| Formula | Symmetry | Theory | Result |
|---|---|---|---|
| Eu₂Cu(SO₄)₂(OH)₄ | P2₁/c, No. 14 | r²SCAN+U | site moments (Eu) 6.05 μB; site moments (Cu) 0.63 μB |
| HgGeF₃ | P1̄, No. 2 | r²SCAN+rVV10 | theoretical least direct gap with spin-orbit coupling 1.12 eV |
| Y₂RhAgGa₄ | Amm2, No. 38 | r²SCAN | absorption of a small sphere in water (400 to 700 nm) 16 μm²/μm³; absorption of a small sphere in water (700 to 1350 nm) 5.6 μm²/μm³ |
| Cs₂ZrAs₂ | Ibam, No. 72 | r²SCAN+rVV10 | gap slope with pressure -58.2 meV/GPa; theoretical gap slope with log volume 1.24 eV; theoretical least direct gap slope with log volume 1.24 eV; hydrostatic bulk modulus 21.3 GPa |